Calculated properties

Q: What does r2SCAN+U give for CaCrO3 (space group Pnma)?
A: The theoretical E_gap is 0.64 eV.

Q: What does HSE06 give for SrGe2 (space group P63/mmc)?
A: The theoretical E_gap is 0.00 eV.

Task: estimate the r2SCAN+U result for orthorhombic CdVO3 (space group Imma, #74).
Answer: theoretical E_gap 1.82 eV

Task: estimate the r2SCAN result for monoclinic SrCuS2O6 (space group P21, #4).
Answer: theoretical E_gap 0.22 eV

Q: What does r2SCAN give for CuV2S4 (space group Fd-3m)?
A: The theoretical E_gap is 0.00 eV.
In the lab, it shows a band gap of 0 eV (spinel, a metal, no gap).

Q: What does HSE06 give for orthorhombic NdRu2O5 (space group Pnma, #62) (remark: 4f levels left out)?
A: The theoretical E_gap is 1.70 eV.

Q: What does r2SCAN give for orthorhombic CuZr2MoN4 (space group Cmc21, #36)?
A: The theoretical E_gap is 0.00 eV.

Q: What does HSE06 give for orthorhombic SrV3NSe4 (space group Pmmn, #59)?
A: The theoretical E_gap is 0.70 eV.

Task: estimate the r2SCAN result for tetragonal TaCoRu2 (space group P4/mmm, #123).
Answer: theoretical E_gap 0.00 eV

Task: estimate the HSE06 result for monoclinic Ga3Te4I (space group C2, #5).
Answer: theoretical E_gap 1.69 eV

Q: What does r2SCAN give for CoSnSi2 (space group P21/c)?
A: The theoretical E_gap is 0.00 eV.

Q: What does r2SCAN give for K2Na3B3 (space group P4/mmm)?
A: The theoretical E_gap is 0.00 eV.

Task: estimate the r2SCAN result for cubic Mo12Mn12C5 (space group F-43m, #216).
Answer: theoretical E_gap 0.00 eV

Task: estimate the HSE06 result for Ba2AlIO6 (space group Fm-3m).
Answer: theoretical E_gap 2.59 eV

Task: estimate the r2SCAN+rVV10 result for rhombohedral Cr3BS6 (space group R-3, #148).
Answer: theoretical E_gap 1.36 eV

Q: What does r2SCANh give for MnGaAlTe3Se (space group Pmn21)?
A: The theoretical E_gap is 1.36 eV.

Task: estimate the HSE06 result for Ba3Sb2O8 (space group R-3m).
Answer: theoretical E_gap 4.72 eV

Task: estimate the r2SCANh result for kesterite Ag2ZnSiS4.
Answer: theoretical E_gap 2.80 eV
Measurements on Ag2ZnSiS4 (monoclinic, Pc) find a band gap of 3.28 eV (direct).

Q: What does r2SCAN+rVV10 give for tetragonal Ga2TeF4 (space group P4/nmm, #129)?
A: The theoretical E_gap is 0.40 eV.

Task: estimate the r2SCAN result for Zr2Re3Os (space group P63/mmc).
Answer: theoretical E_gap 0.00 eV

Q: What does r2SCAN+U+rVV10 give for monoclinic BiCoGeO5 (space group P21/c, #14)?
A: The theoretical E_gap is 1.63 eV.

Q: What does r2SCAN+rVV10 give for monoclinic HfO(NO3)2 (space group P21, #4)?
A: The theoretical E_gap is 4.04 eV.

Task: estimate the r2SCANh result for orthorhombic ZnInPTe (space group Pmn21, #31).
Answer: theoretical E_gap 1.74 eV

Task: estimate the PBEsol result for monoclinic Nb8Mn12Be3Zn (space group P2/m, #10).
Answer: theoretical E_gap 0.00 eV